Compound & System & Functional & Remark & Result \\
\hline
β-Si3N4(0001) with 6.0 Si-H and 6.0 NH per nm² & reaction Si-H* + MoCl5 → Si-Cl* + MoHCl4, 1.50 nm² cell & HSE06-D3(BJ)//r²SCAN+rVV10 & not checked against measurements & ΔEr for forming the adsorbed products from the non-interacting reactants -1.16 eV; net reaction energy with reactants and products at infinite separation -0.51 eV; desorption energy of the gaseous by-product 0.65 eV \\
TiN(100) (clean surface) & reaction [C6H6N]* + NiCp2 → C5H5* + [C6H6N]Ni(C5H5) (NiCp2 = bis(cyclopentadienyl)nickel) at a full inhibitor layer of aniline (bound by aniline → C6H6N* + ½ H2; 4.5 per nm²), A = 1.78 nm² per cell & rev-vdW-DF2//r²SCAN+rVV10 & not checked against measurements; a structure isn't fully relaxed; from a constrained structure, not a true saddle; its electronic state is in doubt & activation barrier from the adsorbed state 4.60 eV \\
amorphous HfO2 with 6.7 OH per nm² & tris(methylcyclopentadienyl)yttrium adsorbed on a full inhibitor layer of aniline (bound by aniline + OH* → C6H6N* + H2O; 4.2 per nm²), 1.19 nm² cell & rev-vdW-DF2//r²SCAN+rVV10 & not checked against measurements; one patch of a glass that a learned potential made & ΔE_ads for the molecularly adsorbed state (negative = stable) -0.76 eV \\
bare (111) face of copper & reaction [C2H3O2]* + HfI4 → I* + [C2H3O2]HfI3* at a full inhibitor layer of acetic acid (bound by AcOH → C2H3O2* + ½ H2; 6.7 per nm²), surface cell area 1.48 nm², p = 10 Pa & transition-state theory on r²SCAN+rVV10 & not checked against measurements; a product has no bond to the surface, and might desorb; from a constrained structure, not a true saddle; the top may be a constrained point on the way into the layer; with estimated vibrations & common logarithm of the rate coefficient for the reverse process (per second) at 250 °C -2.2 \\
bare (110) face of tungsten & reaction C4H7O* → C3H7* + CO* at a full inhibitor layer of butanoic acid (bound by nPrCOOH → C4H7O* + O* + ½ H2; 4.0 per nm²), A = 1.48 nm² per cell & transition-state theory on rev-vdW-DF2//r²SCAN+rVV10 & r2SCAN+rVV10 missed its lab check on layers' densities and losses; faster ways of decomposing weren't searched; the product can fall back, so it assumes a further step that takes 1 s; the products may lie far above their lowest places; with estimated vibrations & base-10 logarithm of the per-site net rate in s⁻¹ at 150 °C, assuming no competing reactions -19.2 \\
disordered RuO2 layer on Ru(0001), with 3.8 OH per nm² (a model of ruthenium's native oxide) & reaction O-H* + Ru(tmm)(CO)3 → O-Ru(CO)3(tmm·H)* (Ru(tmm)(CO)3 = tricarbonyl(trimethylenemethane)ruthenium) at a full inhibitor layer of acetylacetone (enol) (bound by Hacac + OH* → C5H7O2* + H2O; 2.5 per nm²), 1.57 nm² cell, gas at 10 Pa & transition-state theory on optB88-vdW//r²SCAN+rVV10 & not checked against measurements; its electronic state is in doubt; one patch of a glass that a learned potential made; with estimated vibrations & log10(k/s⁻¹) from the adsorbed state at 250 °C -6.6 \\
amorphous SiO2 with 4.1 OH per nm² & tricarbonyl(trimethylenemethane)ruthenium adsorbed on a full inhibitor layer of (dimethylamino)dimethyl(3,3,3-trifluoropropyl)silane (bound by SiMe2(C2H4CF3)(NMe2) + H* → SiC5H10F3* + C2H7N; 2.1 per nm²), 1.45 nm² cell & HSE06-D3(BJ)//r²SCAN+rVV10 & not checked against measurements; one patch of a glass that a learned potential made; the slab has a lower form & ΔE_ads for the molecularly adsorbed state (negative = stable) -0.57 eV \\
bare cubic-phase TaN(100) with a distortion & reaction RuCpEt(CO)2 → RuC9H10O2* (in which its C bonds to the surface's N; RuCpEt(CO)2 = dicarbonyl(cyclopentadienyl)(ethyl)ruthenium), A = 1.54 nm² per cell & rev-vdW-DF2//r²SCAN+rVV10 & not checked against measurements; a structure isn't fully relaxed; its electronic state is in doubt; the ideal slab's distortion is peculiar to this cell & reaction energy with the products still adsorbed and the surface annealed, referenced to the separated reactants -2.37 eV \\
bare (10-10) face of ruthenium & reaction HfCl4 → HfCl3* + Cl* at a full inhibitor layer of (dimethylamino)trimethylsilane (bound by SiMe3(NMe2) → SiC5H14N* + ½ H2; 2.2 per nm²), less one molecule per cell,, surface cell area 0.92 nm², p = 10 Pa & transition-state theory on optB88-vdW//r²SCAN+rVV10 & not checked against measurements; its electronic state is in doubt; r2SCAN+rVV10's magnetism here may be an artefact; the product can fall back, so it assumes a further step that takes 1 s; with estimated vibrations & base-10 logarithm of the per-site net rate in s⁻¹ at 150 °C, assuming no competing reactions 0.4; base-10 logarithm of the per-site net rate in s⁻¹ at 250 °C, assuming no competing reactions 0.5; base-10 logarithm of the per-site net rate in s⁻¹ at 350 °C, assuming no competing reactions 0.5 \\
Si(100)-(2×1), with one NH2 and one H on each dimer, and every NH2 on the same side of the row & reaction Si-H* + Ru(tmm)(CO)3 → Si-Ru(CO)3(tmm·H)* (Ru(tmm)(CO)3 = tricarbonyl(trimethylenemethane)ruthenium) at a full inhibitor layer of butanethiol (bound by BuSH + NH2* → C4H9S* + NH3; 3.4 per nm²), 1.18 nm² cell, gas at 10 Pa & transition-state theory on r²SCAN+rVV10 & not checked against measurements; an unconfirmed saddle; the product can fall back, so it assumes a further step that takes 1 s; with estimated vibrations & base-10 logarithm of the per-site net rate in s⁻¹ at 150 °C, assuming no competing reactions -18.5; base-10 logarithm of the per-site net rate in s⁻¹ at 250 °C, assuming no competing reactions -17.6; base-10 logarithm of the per-site net rate in s⁻¹ at 350 °C, assuming no competing reactions -17.1 \\
bare Mo(110) & reaction [C6H13S]* + Mo(CO)6 → [C6H13S]Mo(CO)5* + CO at a full inhibitor layer of hexanethiol (bound by HexSH → C6H13S* + ½ H2; 5.9 per nm²), 1.54 nm² cell, gas at 10 Pa & transition-state theory on optB88-vdW//r²SCAN+rVV10 & not checked against measurements; from a constrained structure, not a true saddle; the top may be a constrained point on the way into the layer; with estimated vibrations & log10(k/s⁻¹) from the adsorbed state at 250 °C -48.4 \\
Co native oxide surface model: wurtzite CoO(0001), 5.7 OH/nm², all bridging & reaction RuCpEt(CO)2 → Ru(C5H5)Et(CO)* + CO (RuCpEt(CO)2 = dicarbonyl(cyclopentadienyl)(ethyl)ruthenium), surface cell area 1.40 nm², p = 10 Pa & transition-state theory on rev-vdW-DF2//r²SCAN+rVV10 & this method missed its lab check on sticking probabilities; a higher saddle may lie on the way; other bonds change too; this method nearly closes the oxide's gap; with estimated vibrations & base-10 logarithm of the per-site net rate in s⁻¹ at 150 °C, assuming no competing reactions -14.2; base-10 logarithm of the per-site net rate in s⁻¹ at 250 °C, assuming no competing reactions -11.9; base-10 logarithm of the per-site net rate in s⁻¹ at 350 °C, assuming no competing reactions -10.3; base-10 logarithm of the per-site net rate in s⁻¹ at 450 °C, assuming no competing reactions -9.1 \\